Computed values

r2SCAN+DMFT at 600 K with a fixed double counting, paramagnetic run on MnTaSi (Pnma), double counting: fixed, kelvin: 600 finished: E_g (DMFT, paramagnetic) = 0.0 eV, largest DMFT instantaneous on-site magnetic moment (z component) = 2.28 μB
r2SCAN+DMFT at 600 K with a fixed double counting, paramagnetic run on Co6GeB2 (Immm), double counting: fixed, kelvin: 600 finished: E_g (DMFT, paramagnetic) = 0.0 eV, largest long-time local moment (z component, paramagnetic DMFT) = 0.42 μB